First-principles data

Ag2Au8NbV (P4/mmm, tetragonal) by DFT (PBEsol) -> N(E) within ~0.4 eV of EF 0.531 states/eV per atom
FeTiV3Zr (R3m, rhombohedral) by r2SCAN meta-GGA -> N(E) within ~0.2 eV of EF 0.916 states/eV per atom
Pb4S4SnTe (I4mm, tetragonal), +0.5% uniaxial strain along [100] by PET-OMAD-S (machine-learned potential) -> E(ε) − E(0) 0.087 meV/atom, applied uniaxial stress (σ > 0 for tension) 0.201 GPa
As2Co2Ti (P-3m1, trigonal), +0.5% uniaxial strain along [1-100] by r2SCAN meta-GGA -> N(E) within ~0.2 eV of EF 0.731 states/eV per atom, E(ε) − E(0) 0.145 meV/atom, applied uniaxial stress (σ > 0 for tension) 0.776 GPa
C31H27NO (P1, triclinic), -1.2% biaxial strain in the (100) plane by SCC-DFTB+LJ (tight binding) -> computed smallest valence-to-conduction band gap at the same k-point 2.303 eV
Mg6O8Ti (Fm-3m, cubic) by TM -> atomic volume 10.0 Å³ per atom
NpO5S, 2D sheet by r2SCAN meta-GGA -> magnetic moment 0.14 μB/atom
weberite-type Gd3NbO7 (C222_1, orthorhombic), at 10 GPa by r2SCAN meta-GGA -> maximum local spin moment 6.743 Bohr magnetons
BiO6SbSr2 (C2/m, monoclinic) by LAK -> effective mass of electrons 0.45 m₀
Ag2Bi2O2SSe (P4mm, tetragonal) by r2SCAN+D3(BJ) -> directionally averaged hole effective mass (harmonic mean) 0.466 m₀
Ag2AuPt (R-3m, rhombohedral), -1.2% uniaxial strain along [0001] by EAM (force field) -> atomic volume 16.0 Å³ per atom
C5Si4V (R3m, rhombohedral) by PBEsol+DMFT -> maximum PM-phase persistent d-shell moment 0.257 Bohr magnetons, maximum short-time (τ = 0) d-shell moment 1.685 Bohr magnetons, mass enhancement factor 1.204
Co3CuPt (R3m, rhombohedral) by SevenNet-0 (machine-learned potential) (remark: without LO-TO splitting) -> highest Γ-point phonon frequency 260 1/cm
BaCaCdSb2 (Cmc21), +2% uniaxial strain along [100] by PET-OMAD-S (machine-learned potential) -> atomic volume 32.2 Å³ per atom
Hg2Mg5S4Se3 (R3m, rhombohedral), +4.5% biaxial strain in the (11-20) plane by DFT (PBEsol) -> atomic volume 26.0 Å³ per atom
HfIn2Rh4Si (P4/mmm, tetragonal) by r2SCAN+SOC -> atomic volume 15.6 Å³ per atom
Sr6TaO8 (Fm-3m), -2% biaxial strain in the (001) plane by r2SCAN meta-GGA -> N(E) within ~0.4 eV of EF 0.309 states/eV per atom, E(ε) − E(0) 8.287 meV/atom, mean in-plane normal stress in the tension-positive convention -3.614 GPa
Cd6STe5 (P3m1) by DFT-LDA -> atomic volume 31.0 Å³ per atom
Co2Ge2Np (I4/mmm, tetragonal) by PET-OMat-S (machine-learned potential) -> atomic volume 15.9 Å³ per atom
CsCuF6 (R-3) by DFT (PBEsol) -> second-order elastic constant C44 2.83 GPa, Poisson's ratio from the Hill-averaged bulk and shear moduli 0.329, polycrystalline longitudinal sound velocity 2.200 km/s, polycrystalline transverse sound velocity 1.110 km/s, θD^el 145.3 K
Mn4IrRhSi2 (P-4m2) by PET-OMat-S (machine-learned potential) -> softest optical mode frequency at q = 0 (negative if unstable) 114.7 1/cm
GeMoSi2Ti4 (Imm2, orthorhombic), +2.4% biaxial strain in the (001) plane by HSE06 hybrid DFT -> N(E) within ~0.2 eV of EF 0.448 states/eV per atom, E(ε) − E(0) 10.39 meV/atom, mean in-plane normal stress in the tension-positive convention 4.531 GPa
Rb3K2AuSb2 (R-3m) by DFT (PBEsol) (remark: doubtful) -> directionally averaged hole effective mass (harmonic mean) 0.858 m₀
La3CoGa5 (P-62m) by PET-OMat-S (machine-learned potential) (remark: without LO-TO splitting) -> highest Γ-point phonon frequency 162 1/cm
FeNi4Pt (C2/m, monoclinic) by r2SCAN meta-GGA -> magnetic moment 1.04 μB/atom
CoMn3Nb2 (R-3m, rhombohedral) by MACE-MPA-0 (machine-learned potential) -> softest optical mode frequency at q = 0 (negative if unstable) 41.71 1/cm
FeInRh2 (P4/mmm, tetragonal), P4/mmm order with 67% unlike pairs by PET-OMat-S (machine-learned potential) -> energy relative to the Fm-3m ordering 34.33 meV/atom
HfS2Se4Sn2 (Cm, monoclinic), +2.4% uniaxial strain along [010] by rev-vdW-DF2 -> computed band gap 0.17 eV
MnSb2Ti (P-3m1, trigonal) by HSE06 hybrid DFT (remark: without LO-TO splitting) -> highest Γ-point phonon frequency 266 1/cm
AsCu2K4Sb (Amm2, orthorhombic), -1% uniaxial strain along [100] by HSE06 hybrid DFT -> lattice parameter a 6.112 Å, unit-cell edge length b 10.36 Å, c 7.784 Å, ρ 3.236 g/cm^3, avg. NN distance rNN 2.906 Å, shortest Sb–neighbor distance in the first coordination shell 2.529 Å
Cl6Mg2Pb (P-31m, trigonal) by HSE06 hybrid DFT -> formation energy -1.72 eV/atom
Zn3SeTe2 (C222) by DFT (PBEsol) (remark: doubtful) -> directionally averaged hole effective mass (harmonic mean) 0.266 m₀